Calculations on the Mg–Al complex (Mg_Ga–Al_Ga) in monoclinic Ga2O3 (charge 0, spin 1/2, on the Ga site with 6 O at a mean 2.00 Å and the Ga site with 6 O at a mean 2.00 Å, about C1 symmetry, nucleus: Mg with 6 O at 1.97 to 2.17 Å, part of the defect, 2.17 Å from the atom with the most spin) with HSE06 yield a ²⁵Mg NQCC of 8.10 MHz, a quadrupole asymmetry parameter of 0.74, a ∫(ρ↑ − ρ↓) dV over the atom's Voronoi cell of -0.004 electrons, a s-orbital spin population in the atom's PAW sphere of -0.001 electrons and a spin-up minus spin-down p occupation in the atom's PAW sphere of -0.001 electrons.
Calculations on vacancy-assisted Ta migration in ZrB2 [P6/mmm] (replacing zirconium, with a zirconium-site vacancy as its partner) with r²SCAN (remark: not checked against measurements; may not be converged with the cell's size) yield a solute–vacancy binding energy (positive = attractive) of 0.37 eV.